DFT results

Rb3YF6 (I4/mmm) | r²SCAN | effective mass of conduction electrons within the a–b plane: 0.55 m_0 | c-axis electron effective mass: 0.68 m_0
NdNiB5O10 (P2_1/c) | r2SCAN+U | electron effective mass along the b axis: 36 m_0
LiBaClF2 (Cmcm) | r²SCAN | me* along a: 0.49 m_0 | c-axis electron effective mass: 0.67 m_0 | electron effective mass along the b axis: 0.68 m_0
BiCuO2 (C2/m) | r²SCAN | effective electron mass at 24° to the c direction: 0.34 m_0 | electron effective mass along the b axis: 0.36 m_0 | effective mass of electrons at an angle of 24° to the normal of the (100) plane: 0.58 m_0
C7H6N4S (P-1) | r2SCAN+rVV10 | effective mass of electrons at an angle of 7° to the normal of the (100) plane: 4.6 m_0 | electron effective mass at 4° from [01−1]: 13 m_0
BaTmFe4O7 (P2_1) | r2SCAN+U | electron effective mass along the b axis: 9.0 m_0 | [10−1]-direction electron mass: 40 m_0
3R-CuAlO2 | r²SCAN | effective mass of conduction electrons within the a–b plane: 1.4 m_0 | c-axis electron effective mass: 0.40 m_0
AuPS4 (P-1) | r2SCAN+rVV10 | effective electron mass at 43° to the c direction: 0.43 m_0 | me* at 40° from the ab-plane normal: 1.0 m_0 | me* at 39° from b: 7.2 m_0